Calculated properties

| Compound | Space group | System | Method | Remark | Result |
|---|---|---|---|---|---|
| gaseous AlMe2(OiPr) | - | name: isopropoxodimethylaluminium (DMAI) | binary-encounter-Bethe (BEB) theory on G0W0 levels//ωB97X-D3(BJ) | not checked against measurements | total electron ionization cross section at 12 eV 0.511 Å²; total electron ionization cross section at 15 eV 2.44 Å²; total electron ionization cross section at 20 eV 7.14 Å²; total electron ionization cross section at 30 eV 13.8 Å²; total electron ionization cross section at 50 eV 19.1 Å²; total electron ionization cross section at 70 eV 20.1 Å² |
| Ge | Fd-3m | interstitial Cr at the coherent twin boundary on (111), charge +1 | PBEsol on rescaled r2SCAN geometries (VASP) | not checked against measurements | segregation energy for the most stable site in the planar fault, with negative values meaning binding -0.004 eV |